Task: estimate the DFT-r2SCAN result for Sn2TaHf3B6 (P3m1).
Answer: density 10.94 g/cm³, energy above competing phases 106 meV/atom, cohesive energy 6.64 eV/atom and states at Fermi level 0.20 per eV per atom

Task: estimate the DFT-r2SCAN result for Mo2Ti5N7 (P-3m1).
Answer: density 6.52 g/cm³, cohesive energy 6.31 eV/atom and states at Fermi level 0.507 per eV per atom